trigonal TiV3C2P2 in P3m1, Se_P defect (next to 3 Ti and 3 V), substitution level 1/8 | DFT (PBEsol) | substitution energy: 0.5 eV